Computed values

PBE0-1/3 gives SrCO₃ (R3m, rhombohedral) (-0.75% uniaxial strain parallel to [0001]) a theoretical minimum direct energy gap of 8.127 eV, an E_strain of 0.222 meV per atom and a uniaxial tensile stress (negative in compression) of -0.343 GPa. PET-OMat-S (machine-learned potential) gives NbVAu₂ (P4/mmm, tetragonal) (remark: without LO-TO splitting) a highest optical phonon frequency at Γ of 188 cm^-1. DFT-PBEsol predicts that RbCdGaBr₆ (P312, trigonal) (in the unit cell of RbCdInBr₆) has a lowest optical phonon frequency at Γ (imaginary shown as negative) of 33.13 cm^-1, an average high-frequency dielectric constant of 3.302, an orientationally averaged refractive index in the long-wavelength limit of 1.817 and a birefringence n∥ − n⊥ relative to the optic axis of -0.207. DFT-r2SCAN predicts that CdMg₃SeTe₃ (R3m, rhombohedral) (at 2 GPa) has a lowest optical phonon frequency at Γ (imaginary shown as negative) of 26.80 cm^-1, an average high-frequency dielectric constant of 5.330 and an orientationally averaged refractive index in the long-wavelength limit of 2.309. HISS gives Ga₂Al₂P₃Sb (Cmm2, orthorhombic) a harmonic mean of the directional hole effective masses of 0.253 m_e, a modulus of rigidity (Hill average) of 51.62 GPa, a polycrystalline Young's modulus (Hill) of 128.6 GPa, a Γ-point frequency of the computational cell's topmost phonon branch of 427.0 cm^-1, a Poisson's ratio (Hill) of 0.245 and a theoretical Vickers hardness (Hv, empirical model) of 7.795 GPa. MACE-MPA-0 (machine-learned potential) gives Hf₃NbN₄ (P6̄m2, hexagonal) a modulus of rigidity (Hill average) of 161.6 GPa, a polycrystalline Young's modulus (Hill) of 408.8 GPa, an elastic tensor component C11 of 517.0 GPa, an elastic tensor component C12 of 172.3 GPa, an elastic tensor component C13 of 177.8 GPa and an elastic tensor component C33 of 523.9 GPa. DFT-HSE06 predicts that K₂TeI₆ (Fm3̄m, cubic) has a me* of 0.29 m_e. DFT-r2SCAN gives PdAuIn2 (P-3m1) (+1.5% biaxial strain in the (0001) plane) a volume per atom of 22 Å³ per atom.